Calculated properties

[DFT-PBE] ZnCd3O4 (P-43m), V_O× defect, 32-atom supercell: mean outward shift of the defect site's first shell of neighbours = -0.098 Å, largest shift of a host atom = 0.404 Å
[DFT-PBE] Al2PSb (R3m), Sb_Al× defect (next to 3 P and 1 Sb), 28-atom supercell: mean outward shift of the defect site's first shell of neighbours = 0.253 Å, largest shift of a host atom = 0.335 Å